DFT results

rev-vdW-DF2 run on CHCCHO adsorbate on Rh(100) finished: closest C(ads)–Rh(surf) contact = 1.98 Å, closest O(ads)–Rh(surf) contact = 2.13 Å, carbon–hydrogen bond length in the adsorbate = 1.10 Å, adsorbate C–C bond length = 1.43 Å, carbon–oxygen bond length in the adsorbate = 1.36 Å
HSE run on all-amorphous HfO2-on-SiO2 stack, O atom (bonded to 3 Hf at 2.05 to 2.11 Å; 2.5 Å from the defect's centre; 2.1 Å into the amorphous HfO2 from the interface) at an O vacancy with added H (charge -1; 1.6 Å into the amorphous HfO2 from the interface) in a stack (remark: one small model of the interface; includes a wider rearrangement of the stack; atoms move off their sites) finished: oxygen partial atomic charge (IAO scheme, ground state) = -0.77 e
RPBE//r2SCAN+rVV10 run on α-cristobalite SiO2(101) with 4.9 single silanols per nm², reaction Al-O-H* + Zr(NMe2)4 → Al-O-Zr(NMe2)3* + HNMe2 (next cycle's ligand exchange; following O-H* + AlMe3 → O-AlMe2* + CH4 and then O-AlMe2* + H2O → O-AlMe(OH)* + CH4 and then O-AlMe(OH)* + H2O → O-Al(OH)2* + CH4; the grafted Al is bonded to one O and one OH of the surface), 1.63 nm² cell (remark: not checked against measurements; includes a rearrangement of the surface; the starting surface has a lower form) finished: E(pre-reaction complex) − E(surface) − E(gas-phase reactant) = -0.55 eV
r2SCAN molecular dynamics run on Cl-modified Al(110) (4.4 Cl nm⁻² added to the bare surface), recoil ejection of AlCl from the surface, kick along the outward normal to the group fragment of 1 Al and 1 Cl as a whole with ligands that it shared with its neighbours, which has 7 Al-Al, 1 Al-Cl and 1 Cl-Al bonds to the surface and whose Al lies 2.12 Å below the highest atom, 0.90 nm² cell at 0 K, one trajectory after a recoil of 3.208 eV finished: rise of the fragment of 1 Al and 1 Cl (at 17.05 fs) = 0.51 Å, rise of the fragment of 1 Al and 1 Cl (at 40.2 fs) = 1.06 Å, rise of the fragment of 1 Al and 1 Cl (at 64.8 fs) = 1.56 Å, rise of the fragment of 1 Al and 1 Cl (at 89.43 fs) = 2.04 Å, rise of the fragment of 1 Al and 1 Cl (at 116.7 fs) = 2.53 Å, rise of the fragment of 1 Al and 1 Cl (at 147.87 fs) = 3.02 Å
r²SCAN run on amorphous In-Ga-Zn oxide (In:Ga:Zn = 1:1:2), hydroxyl's H at interstitial H (charge -1; with two electrons trapped on metals) (remark: such values missed their lab check, which had only other elements; a learned potential made the glass; most sites may ionize in a larger cell; some sites aren't minima in HSE06; most sites include a lasting rearrangement of the glass; most sites are probably less stable than at charge +1) finished: absolute ²H quadrupole coupling constant C_Q, averaged over 33 sites = 0.235 MHz, min abs(C_Q) for ²H over 33 sites = 0.119 MHz, magnitude of the ²H NQCC C_Q, highest of 33 sites = 0.303 MHz, standard deviation (1σ) of the magnitude of the ²H quadrupolar coupling constant C_Q over 33 sites = 0.050 MHz, magnitude of the ²H NQCC C_Q, 3-site average for O–H groups bound through O to 1 Ga and 1 Zn = 0.198 MHz, magnitude of the ²H NQCC C_Q, 3-site average for O–H groups bound through O to 2 In and 1 Ga = 0.198 MHz
r²SCAN run on amorphous Ga-Zn oxide (Ga:Zn = 1:5), O atom (bonded to 1 Ga and 3 Zn; 3.88 Å from the defect) at interstitial H (charge -1; as a hydroxyl; nearest metals Zn at 2.3 Å, Zn at 2.4 Å, Zn at 2.5 Å, Ga at 2.5 Å and Zn at 2.7 Å) (remark: such values missed their lab check; a learned potential made the glass; metals trap two of the electrons, and in HSE06 such forms are almost never as stable as charge +1; includes a lasting rearrangement of the glass) finished: NQCC C_Q for ¹⁷O = -1.55 MHz, EFG tensor asymmetry = 0.69
optB88-vdW//rev-vdW-DF2 run on SiH2CH3 adsorbed on the silicon-terminated (112) face of tetragonal WSi2 already covered with 12.9 oxygen atoms per square nanometer, supercell area of 1.24 nm² (remark: the same calculation in rev-vdW-DF2 missed its lab check on clean surfaces; the surface itself rearranges; may include a further rebuilding of the surface) finished: energy of formation from CH4(g), SiH4(g) and H2(g) = -0.21 eV
r2SCAN molecular dynamics run on bare Ir(100), recoil ejection of Ir from the surface, kick along the outward normal to the Ir atom, which has 8 Ir-Ir bonds to the surface and is outermost, 1.18 nm² cell at 0 K, one trajectory after a recoil of 9.032 eV finished: m(Ir) within the atomic spheres at t = 187.58 fs = 2.43 μB, m(Ir) within the atomic spheres at t = 247.58 fs = 2.44 μB
HSE06-D3(BJ) on r2SCAN+rVV10 geometries run on a bilayer of GaSe-type GaInSe2 (Se-Ga-In-Se from the bottom) midway between AbbA BccB and AbbA CaaC stacking, sites lettered from the bottom, anions in capitals (remark: not checked against measurements) finished: potential step (top vacuum minus bottom vacuum) = -489.4 mV
r²SCAN run on Re in P63/mmc, interstitial N, most stable site, N next to 6 Re (remark: rough, from a coarse k-mesh) finished: V_rel = 6.3 Å^3
r2SCAN molecular dynamics run on HCl-treated Si(111) (starting termination of one H per top Si, uptake of 1.7 HCl per nm²), recoil ejection of H from the surface, H knocked outward at 0° to the surface normal, no atom higher, 1 H-Si bond to the substrate, 1.15 nm² supercell at 0 K (remark: this method missed its lab check on differences between elements' cohesive energies) finished: recoil energy threshold = 4.02 eV, threshold recoil energy / frozen-atom removal energy = 1.10
r2SCAN on HSE06 geometries run on ZnO (zinc monoxide), ruthenium atom occupying a zinc lattice site (Ru(Zn)), charge 0, spin 2, about Cs symmetry, nucleus: O with 4 Zn at 1.97 to 1.98 Å, 3.59 Å from the atom with the most spin (remark: in a test radical the isotropic part was over 25% off the all-electron value) finished: isotropic hyperfine interaction with the oxygen-17 nucleus = -0.72 MHz, ¹⁷O anisotropic HFCC A_aniso (A∥ = A_iso + 2A_aniso) = -0.37 MHz
r2SCAN + transition-state theory with r2SCAN vibrations run on platinum vacancy on Si-terminated I4/mmm Pt2Si(110), unreconstructed surface, lowest-energy termination (remark: this method missed its lab check on pure metals' adatoms) finished: log10 of the [-110]-direction defect diffusion coefficient in cm²/s at 300 °C = -10.5, log10 [δ_sD_s (cm³/s)] along [-110], 100 °C, stoichiometric compound = -29.1, log10 [δ_sD_s (cm³/s)] along [-110], 300 °C, stoichiometric compound = -22.5, log10 [δ_sD_s (cm³/s)] along [-110], 400 °C, stoichiometric compound = -20.7
r2SCAN molecular dynamics run on initially bare monoclinic ZrO2(-111), then modified (O replaced by 2 Cl: 0.8 per nm²), recoil ejection of Cl from the surface, kick along the outward normal to the Cl atom, which has 2 Cl-Zr bonds to the surface and lies 0.16 Å below the highest atom, 1.33 nm² cell at 0 K, one trajectory after a recoil of 6.208 eV finished: E_⊥(Cl) at t = 85.04 fs = 1.69 eV
transition-state theory with Eckart tunneling on r2SCAN-D4//ωB97X-D3(BJ) run on the gas-phase oxidative addition MoCl4 + H2S → MoH(SH)Cl4 (remark: the same calculation in ωB97M-V missed its lab check on rates; needs a change of spin, so may be far slower; another path, which needs no crossing of spins, may set the rate; may be far slower at low pressure) finished: base-10 logarithm of the bimolecular rate constant in cm³ molecule⁻¹ s⁻¹ for the singlet path at 100 °C in the high-pressure limit = -26.6, base-10 logarithm of the bimolecular rate constant in cm³ molecule⁻¹ s⁻¹ for the singlet path at 200 °C in the high-pressure limit = -23.9, base-10 logarithm of the bimolecular rate constant in cm³ molecule⁻¹ s⁻¹ for the singlet path at 300 °C in the high-pressure limit = -22.1, base-10 logarithm of the bimolecular rate constant in cm³ molecule⁻¹ s⁻¹ for the singlet path at 400 °C in the high-pressure limit = -20.8
rev-vdW-DF2 run on decomposition of surface-bound MoCl5 to surface-bound MoCl4 and Cl on Mo(321) with 10.8 coadsorbed NH per nm², supercell area of 1.11 nm² (remark: this method missed its lab check on clean surfaces' barriers; the layer rearranges into a higher form than its reference, and a lower one may exist; the saddle has no imaginary mode on a rigid slab) finished: E_a from the adsorbed reactant = 0.19 eV